Within rVV10, a neutral vacancy on the Pt sublattice (next to 3 Se and 3 Te) in trigonal PtSeTe [P-3m1] (vs. pure elements, 36 atoms/cell) is found to have an E<sub>form</sub> of 1.91 eV.
tetragonal V-Fe-Al compound V<sub>4</sub>Fe<sub>5</sub>Al [P4/mmm] was studied in PBEsol, where its magnetic moment equals 0.24 Bohr magnetons per atom.
Sr2CdGe2OS6 [P-421m] was studied in PBEsol, where its C<sub>44</sub> equals 15.03 GPa, its max. Γ phonon freq. (computed cell) equals 654.9 cm-1, its VRH Poisson's ratio equals 0.317, its v<sub>L</sub> (polycrystal) equals 4.280 km/s, its polycrystalline transverse sound velocity equals 2.216 km/s and its elastic-constant Debye temperature T<sub>D</sub> equals 257.6 K.
Within LDA, tetragonal Al<sub>4</sub>Si<sub>2</sub>SeS [I-4] is found to have a compression modulus of 68 GPa.
The (10-10) surface of Ba2Pt3Zn6 [P-62m] (6.8 Å film) was studied in HSE06 (remark: doubtful: it includes the strain energy of another functional's geometry), where its surface energy per unit area equals 0.65 J m-2.
Within optB88-vdW, the (11-20) surface of Ta2WMoC4 [P3m1] (4.4 Å film) is found to have a calculated energy band gap of 0.00 eV.
Within r²SCAN, a tetragonal Ti-Mo-Ru compound Ti<sub>2</sub>Mo<sub>2</sub>Ru(110) slab [I4/mmm] (film thickness 4.4 Å) is found to have a surface energy per unit area of 2.67 J m-2.
Within r2SCAN+D3(BJ), a neutral vacancy on the S sublattice in trigonal Pt<sub>4</sub>HfS<sub>2</sub>Se<sub>8</sub> [P-3m1] (vs. pure elements, 45 atoms/cell) is found to have an E<sub>form</sub> of 2.22 eV.
Within r²SCAN, a (001) film of Sr2PdIn2 (about 11 Å thick (on the ordered crystal's own axes), with Al for the outermost In) is found to have an average DOS within approximately ±0.2 eV of the Fermi level of 0.665 states/eV per atom.
Within r²SCAN, a (0001) slab of barium molybdenum telluride BaMo<sub>3</sub>Te<sub>3</sub> (approximately 11 Å thick) is found to have an average DOS within approximately ±0.2 eV of the Fermi level of 0.489 states/eV per atom.
Within HSE06+D3(BJ), Al at the Sn position (next to 3 S and 3 Se) in trigonal Sn<sub>2</sub>Hf<sub>2</sub>S<sub>5</sub>Se<sub>3</sub> [P3m1] (1 out of 6) is found to have a calculated width of the largest electronic gap close to E<sub>F</sub> of 1.136 eV and a calculated highest occupied to lowest unoccupied eigenvalue gap of 0.000 eV.
The (100) surface of Pd2NiF8 [C2/m] (13.4 Å film) was studied in MACE-MPA-0 (machine-learned potential) (remark: not the ground state), where its surface energy per unit area equals 0.99 J m-2.